DFT results

Compound, Case, Theory, Remark, Result
an adlayer of SiH on Mo(111), 1.2 nm² cell, RPBE//rev-vdW-DF2, -, "E_f per adsorbate at 0.8 nm⁻² (average, referenced to SiH4(g) and H2(g)) -1.69 eV; E_f per adsorbate at 5.8 nm⁻² (average, referenced to SiH4(g) and H2(g)) -1.94 eV; E_f per adsorbate at 9.2 nm⁻² (average, referenced to SiH4(g) and H2(g)) -1.49 eV; E_f per adsorbate at 10.0 nm⁻² (average, referenced to SiH4(g) and H2(g)) -1.43 eV; E_f per adsorbate at 10.8 nm⁻² (average, referenced to SiH4(g) and H2(g)) -1.32 eV; E_f per adsorbate at 11.6 nm⁻² (average, referenced to SiH4(g) and H2(g)) -1.20 eV"
"slab model of the tetragonal Hf0.5Zr0.5O2 (110) surface (P42/nmc, free-standing, 6 cation layers)", "orientation given in the axes of a 3.6 × 3.6 × 5.2 Å cell, Hf planes alternating with Zr planes, 2 HCl per surface, in-plane cell area 26 Å²", r2SCAN+rVV10, not checked against measurements; it may have no barrier to the lower form; only metastable, average cation–Cl bond length for surface Cl coordinated to 1 cation 2.47 angstrom; mean q_Bader of surface Cl bound to 1 cation -0.66 e; average metal–oxygen bond distance for surface O bonded to 4 cations 2.21 angstrom; average q_Bader of surface O bound to 4 cations -1.34 e; mean bond distance from surface OH to its 2 neighbouring cations 2.12 angstrom; average Bader charge of surface OH bonded to 2 cations -0.66 e
amorphous InGaZnO4, "O atom (bonded to 1 In, 1 Ga and 1 Zn; 3.17 Å from the defect) at an O vacancy (charge 0; the missing O was bonded to 1 In and 3 Zn; nearest metals In at 1.6 Å, Zn at 1.8 Å, Zn at 2.2 Å, Zn at 2.6 Å and In at 3.2 Å)", DFT (r2SCAN), not checked against measurements; a learned potential made the glass; with the core hole its sign may differ, initial-state O 1s binding energy relative to the average for oxygen in the defect-free film -0.59 eV; initial-state ΔBE(O 1s) vs. the same atom without the defect -0.01 eV
a single Mo adatom on Co(0001) with Si in a quarter of its top layer, -, RPBE, the added element's arrangement is assumed, "nearest-neighbor Co distance at the lowest-energy site 2.20 angstrom; z_ad − z_top(clean) at the lowest-energy site 1.52 angstrom; net atomic charge from Bader analysis at the most stable site 0.24 e; adatom local spin magnetic moment, magnitude, by Hirshfeld analysis at the energetically most favourable site 0.49 μ_B"